Simulation summary

orthorhombic MgAu3Ga (Pmmn) by DFT-r2SCAN -> states at the Fermi level 0.32 per eV per atom
KScTeSe (R3m) by r2SCAN+rVV10 shifted to the HSE06 gap -> refractive index at 589 nm (across c) 3.12, refractive index at 589 nm (along c) 2.57
tetragonal BiIn3Te2 (I4/mmm) by r2SCAN+rVV10 (remark: metallic, and in good metals electrons carry most of the heat) -> electronic thermal conductivity by Wiedemann Franz at 300 K (r2SCAN) 30 W/(m K), bulk over shear modulus 2.16, longitudinal sound speed 3.27 km/s, transverse sound speed 1.75 km/s, mean sound speed 1.95 km/s, Debye temperature 187 K, minimum lattice thermal conductivity 0.39 W/(m K)
tetragonal Ti2CuZn5 (I4/mmm) by DFT-r2SCAN -> elastic constant (C11) 180 GPa, elastic constant (C12) 65.4 GPa, elastic constant (C13) 101 GPa, elastic constant (C33) 150 GPa, elastic constant (C44) 102 GPa, elastic constant (C66) 55.7 GPa